Calculated properties

1. 0.25 ML O(fcc)/Ir(111)-(2×2), Br atom (in Br2Si; bonded to Si, and to Ir of the surface) of reacted SiBr4 (split into Br2Si (on Ir and O) and 2 × Br (on Ir)), 0.98 nm⁻² coverage: r²SCAN+rVV10 (remark: other products may be lower) bond length Br-Si 2.36 Å, bond length Br-Ir (to the surface) 2.57 Å, height above the adsorbate-free surface's top heavy atom 1.4 Å